With DFT (r2SCAN), we obtain for Ga-site Al (next to 8 Ga, 2 La and 2 Sc) in LaScGa₆ (space group P4/mmm, #123) (1-in-24 replacement) (remark: doubtful: the cells may differ in a second way, such as a distortion that only some of them made, so their differences needn't come from the stated change) a lattice constant a of 4.243 Å, a c of 8.713 Å, a ⟨d_NN⟩ (dopant site, 12-fold coordination) of 2.965 Å and a volumetric strain based on volume per atom of 0.536 %.

With r2SCAN+D3(BJ), we obtain for S-site P (site 1 of 5) in Sn₃PtS₅Se₃ (space group Pm, #6) (1-in-10 replacement) a lattice constant a of 6.431 Å, a unit-cell parameter b of 3.729 Å, a c of 11.44 Å, a ⟨d_NN⟩ (dopant site, 3-fold coordination) of 2.577 Å and a volumetric strain based on volume per atom of -1.957 %.

Calculations on InGa3Al4P8 (space group P1) with DFT (r2SCAN) yield a lattice constant a of 3.903 Å, a unit-cell parameter b of 8.726 Å and a c of 10.33 Å.

With hybrid DFT (HSE06), we obtain for O-site H (site 3 of 6) in δ′-SrSiO₃ (space group P2₁/c, #14) (1-in-24 replacement) a lattice constant a of 7.543 Å, a unit-cell parameter b of 6.091 Å, a c of 13.53 Å, a ⟨d_NN⟩ (dopant site, 2-fold coordination) of 1.961 Å and a volumetric strain based on volume per atom of 0.953 %.

Calculations on O-site H in rock-salt ZnO (1-in-16 replacement) with DFT (r2SCAN) yield a lattice constant a of 4.296 Å, a ⟨d_NN⟩ (dopant site, 6-fold coordination) of 2.185 Å and a volumetric strain based on volume per atom of 1.379 %.

Calculations on YInSnBr6 (space group P312) with DFT (PBEsol) yield a lattice constant a of 7.407 Å, a c of 6.827 Å, a D_calc of 4.106 g/cm3, an average nearest-neighbour interatomic distance of 2.852 Å and a shortest nearest-neighbor distance of 2.783 Å.

Calculations on CoAl (space group P3m1) with DFT (PBEsol) yield a lattice constant a of 2.658 Å and a c of 16.36 Å.

Calculations on Pd-site Be in delta-Pd₂Al₃ (1-in-18 replacement) with DFT (r2SCAN) yield a lattice constant a of 4.217 Å, a c of 5.135 Å, a ⟨d_NN⟩ (dopant site, 11-fold coordination) of 2.648 Å and a volumetric strain based on volume per atom of -0.523 %.

With DFT (r2SCAN), we obtain for Hf-site In (site 1 of 3) in Hf₃SnO₈ (space group P2, #3) (1-in-6 replacement) a lattice constant a of 4.890 Å, a unit-cell parameter b of 5.755 Å, a c of 5.248 Å, a ⟨d_NN⟩ (dopant site, 6-fold coordination) of 2.168 Å and a volumetric strain based on volume per atom of 1.226 %.

In experiments on HoB12 (Fm-3m), a = 7.492 Å (cubic dodecaboride) and the density is 4.655 g/cm³ (UB12 type). With DFT (PBEsol), we obtain for HoB12 (space group Fm-3m) a lattice constant a of 7.432 Å, a D_calc of 4.767 g/cm3, an average nearest-neighbour interatomic distance of 1.786 Å and a shortest nearest-neighbor distance of 1.705 Å.

Calculations on MgScHf (space group P4/nmm, #129) with DFT (r2SCAN) yield a lattice constant a of 3.214 Å, a c of 13.31 Å, a D_calc of 5.984 g/cm3, an average nearest-neighbour interatomic distance of 3.132 Å and a shortest nearest-neighbor distance of 3.101 Å.

With DFT (r2SCAN), we obtain for Ga₈NAs₇ (space group R3, #146) a lattice constant a of 9.579 Å, a c of 11.83 Å, a D_calc of 5.810 g/cm3, an average nearest-neighbour interatomic distance of 2.293 Å and a ⟨d_NN⟩ for Ga of 2.227 Å.